Computed values

We ran DFT-HSE06 on CdRhPdZn (space group No. 216) (using the MgRhPdZn cell parameters) and found that its N(E) within ~0.2 eV of EF is 0.138 states/eV per atom.
When Cd4Zn2Al (space group No. 139) (using the Au4Zn2Al cell parameters) is calculated with DFT-PBEsol, the N(E) within ~0.2 eV of EF is 0.313 states/eV per atom.
We ran DFT-r2SCAN on 1T-TaS2 (space group P-3m1) and found that its N(E) within ~0.2 eV of EF is 0.508 states/eV per atom and its average Fermi velocity is 5.271 10⁵ m/s.
When BaCu2P4 (space group No. 139) is calculated with DFT-PBEsol, the N(E) within ~0.2 eV of EF is 0.346 states/eV per atom, the G_VRH is 30.21 GPa, the E_Hill is 81.44 GPa, the Poisson's ratio νH in the Hill approximation is 0.348, the longitudinal wave velocity of the polycrystalline aggregate is 5.094 km s⁻¹ and the vt (polycrystal) is 2.462 km s⁻¹.